crystal	symmetry	case	theory	remark	energy of defect formation with the Fermi level at the gap centre [eV]	most stable charge state with the Fermi level at midgap [e]
In3AlAs4	P-43m, no. 215	indium-site nickel (Ni_In), an ordered alloy, with the pure elements as reservoirs	rev-vdW-DF2 with HSE06 band edges	not checked against measurements	1.44	0.00
wurtzite AlN	P63mc	Gd on Al's site, with the pure elements as reservoirs	rev-vdW-DF2 with HSE06 band edges	not converged with the cell's size; the guest's 4f shell is frozen; not checked against measurements	2.09	0.00
ferroelectric lithium metatantalate	-	lithium-site tungsten (W_Li), with the pure elements as reservoirs	r²SCAN with HSE06 band edges	an unsure finite-size correction; not checked against measurements	0.02	5
wurtzite CdSe	P63mc	C on Cd's site, with the pure elements as reservoirs	r²SCAN+rVV10 with HSE06 band edges	not checked against measurements	6.23	2